amorphous InGaZnO4, Zn atom (bonded to 4 O at 1.92 to 2.04 Å), non-defective cell, melt-quench realization 3 by LAK on r2SCAN geometries (remark: such values missed their lab check; a learned potential made the glass) → electric quadrupole interaction constant C_Q(⁶⁷Zn) 18.2 MHz